With r2SCAN, we obtain for tetragonal Ba$_2$Ir$_3$CuSn$_4$ (P-4m2, no. 115) a formation energy from the elements of -0.43 eV/atom.

Calculations on monoclinic PaOAt$_3$ (C2/m, no. 12) with r2SCAN+rVV10 yield a formation energy from the elements of -1.69 eV/atom.

Calculations on cubic TiVMoPt (F-43m, no. 216) with r2SCAN yield a formation energy from the elements of -0.49 eV/atom.

With r2SCAN, we obtain for tetragonal LaMnAlGe$_2$ (I-4m2, no. 119) a formation energy from the elements of -0.61 eV/atom.

Calculations on hexagonal Cu$_6$GeNbS$_8$ (P6$_3$mc, no. 186) with r2SCAN yield a formation energy from the elements of -0.55 eV/atom.

With r2SCAN, we obtain for Mg3ZnGa2 (Cmmm) a formation energy from the elements of -0.10 eV/atom.

With r2SCAN+rVV10, we obtain for tetragonal FrEuCl$_3$ (P4/mbm, no. 127) a formation energy from the elements of -2.61 eV/atom.

Calculations on monoclinic K$_2$SmBiSe$_4$ (P2/m, no. 10) with r2SCAN+rVV10 yield a formation energy from the elements of -1.49 eV/atom.

With r2SCAN+rVV10, we obtain for monoclinic RhBi$_4$Te (C2/c, no. 15) a formation energy from the elements of -0.10 eV/atom.

With r2SCAN+rVV10, we obtain for monoclinic Rb$_3$La$_2$BiSe$_6$ (C2/m, no. 12) a formation energy from the elements of -1.70 eV/atom.

Calculations on cubic U$_3$Pd$_3$Sb$_4$ (I-43d, no. 220) with r2SCAN yield a formation energy from the elements of -0.74 eV/atom.

With r2SCAN, we obtain for orthorhombic CaInGaO$_4$ (Cmcm, no. 63) a formation energy from the elements of -2.27 eV/atom.